{"formula": "reaction CuI* + H* → Cu* + HI* on Al/Cu-terminated η2-CuAl(001) (axes b < c < a)", "xc": "optB88-vdW//rev-vdW-DF2", "remark": "this method puts whole depositions too far uphill", "ΔrE for separately adsorbed species [eV]": 2.08}
{"formula": "the reaction CH3CHCH2* → CH3CCH2* + H* on Al-terminated Ni2Al3(10-11)", "xc": "r²SCAN+rVV10//rev-vdW-DF2", "remark": "not checked against measurements", "ΔrE for separately adsorbed species [eV]": 0.35}
{"formula": "pristine β-Ga₂O₃(010)", "case": "etch step PF3(g) → F (on 2 Ga) + PF2 (on 1 Ga and 1 O), with the surface's Ga-O parted (PF3 breaking its P-F bond), in-plane cell area of 1.37 nm²", "xc": "rev-vdW-DF2//r²SCAN+rVV10", "remark": "not checked against measurements; the surface is metastable, as it has a lower form", "reaction energy from separated reactants to product [eV]": -2.55}
{"formula": "H-covered InP(001)-2×2", "case": "reaction In(CH3)3(g) + H* → In(CH3)2* + CH4(g) (exchange with a surface group; the molecule's C atom bonds to the surface group's H atom, and the rest of the molecule stays on the surface) at a surface P atom, one H on each dimer, 1.39 nm² cell", "xc": "RPBE//r²SCAN+rVV10", "remark": "not checked against measurements", "ΔE_rxn from the separated reactants to the separated products, at the most favourable site found [eV]": -1.08, "reaction energy from separated reactants to adsorbed products, before desorption [eV]": -1.00, "E_des (product) [eV]": -0.16}